| Compound | Space group | System | experiment | Theory | Remark | Electron affinity (EA) [eV] |
|---|---|---|---|---|---|---|
| Ca2Al(SO4)2ClF2·4H2O | I4/m | (001) surface, ending in F over 4 H, from the bulk band edges | - | DFT (r2SCAN) | - | 2.5 |
| sulvanite Cu3NbSe4 | P-43m | (110) surface, terminated by half a plane of Cu2Se2, with CuNbSe2 beneath, from the bulk band edges | - | DFT (r2SCAN) | - | 3.3 |
| ilmenite-type ZnGeO3 | - | (10-11) surface, O-terminated, with Ge beneath, from the bulk band edges | - | DFT (r2SCAN) | - | 5.1 |
| AgBiF4 | P4/mmm | (100) surface, terminated by half a plane of BiF2, with AgF2 beneath, from the bulk band edges | - | DFT (r2SCAN) | - | 3.0 |
| Sr2Fe3O3Se2 | Pbam | (100) surface, Fe-terminated, with O beneath, from the bulk band edges | - | hybrid DFT (HSE06) | - | 1.2 |
| YAlS3 | Pnma | (121) surface, terminated by S (out of 3 S), with 2 S (out of 3 S) and S beneath, from the bulk band edges | - | DFT (r2SCAN) | - | 3.5 |
| Ba3Mn2PtO9 | R-3m | (10-11) surface, terminated by half a plane of BaO, with Ba beneath, from the bulk band edges | - | hybrid DFT (HSE06) | - | 1.9 |
| Ca3TeO6 | P21/c | (001) surface, O-terminated, with O and CaTe beneath, from the bulk band edges | - | DFT (r2SCAN) | - | 1.9 |
| CsNdP4O12 | P21 | (10-1) surface, terminated by half a plane of O, with 2 O, half a plane of O and NdP beneath, from the bulk band edges | - | DFT (r2SCAN) | 4f levels left out | 2.1 |
| ordered Ba0.5Sr0.5HfO3 | I-42m | (110) surface, O-terminated, with Hf2O2 beneath, from the bulk band edges | - | DFT (r2SCAN) | - | 1.4 |
| AgCuS | Pnma | (001) surface, Cu-terminated, with Ag beneath, from the bulk band edges | - | DFT (r2SCAN) | - | 4.1 |
| Ni3Se4O10Cl2 | C2/m | (11-1) surface, ending in Cl over Ni, from the bulk band edges | - | hybrid DFT (HSE06) | - | 2.9 |
| theta-Al2O3 | C2/m | (001) surface, O-terminated, with Al beneath, from the bulk band edges | Al2O3 (phase not stated): electron affinity = 1 eV | hybrid DFT (HSE06) | - | 2.6 |
| KHTeOF4 | P21 | (001) surface, F-terminated, with TeF beneath, from the bulk band edges | - | DFT (r2SCAN) | - | 1.9 |
| ThGeO4 | I41/a | (001) surface, terminated by 2 O, with ThGe beneath, from the bulk band edges | - | hybrid DFT (HSE06) | - | 2.1 |
| K2SnCl4·H2O | Pnma | (011) surface, K-terminated, with ClH beneath, from the bulk band edges | - | hybrid DFT (HSE06) | - | 1.4 |